Computed values

gas-phase reaction CoCp(cod) + NH3 → Co(NH2)(cod) + CpH, cod: 1,5-cyclooctadiene
functional: transition-state theory on PBE0-D3(BJ)
remark: not checked against measurements; the products need a change of spin; the barrier from the reactants' complex may be much higher
log10 of the pseudo-first-order rate constant in s⁻¹ at 100 Pa of co-reactant and 200 °C: -19.3
log10 of the pseudo-first-order rate constant in s⁻¹ at 100 Pa of co-reactant and 300 °C: -15.4
log10 of the pseudo-first-order rate constant in s⁻¹ at 100 Pa of co-reactant and 400 °C: -12.7

gas-phase reaction Ti(OtBu)4 + NH3 → Ti(NH2)(OtBu)3 + tBuOH
functional: transition-state theory on PBE0-D3(BJ)
remark: not checked against measurements; the saddle lies below the separated products; the barrier from the reactants' complex may be much higher
log10 of the pseudo-first-order rate constant in s⁻¹ at 100 Pa of co-reactant and 200 °C: -5.9
log10 of the pseudo-first-order rate constant in s⁻¹ at 100 Pa of co-reactant and 300 °C: -4.6
log10 of the pseudo-first-order rate constant in s⁻¹ at 100 Pa of co-reactant and 400 °C: -3.6

gas-phase reaction Y(EtCp)3 + HF → Y(EtCp)2F + EtCpH
functional: transition-state theory on r²SCAN-D4//PBE0-D3(BJ)
remark: not checked against measurements; the reactants first form a complex; the barrier from the reactants' complex may be much higher; at the collision or kT/h limit
log10 of the pseudo-first-order rate constant in s⁻¹ at 100 Pa of co-reactant and 200 °C: 6.9

the gas-phase reaction TiI4 + H2S → TiI3(SH) + HI
functional: transition-state theory on CCSD(T)//PBE0-D3(BJ)
remark: not checked against measurements; the barrier from the reactants' complex may be much higher
log10 of the pseudo-first-order rate constant in s⁻¹ at 100 Pa of co-reactant and 200 °C: -6.8
log10 of the pseudo-first-order rate constant in s⁻¹ at 100 Pa of co-reactant and 300 °C: -5.0
log10 of the pseudo-first-order rate constant in s⁻¹ at 100 Pa of co-reactant and 400 °C: -3.7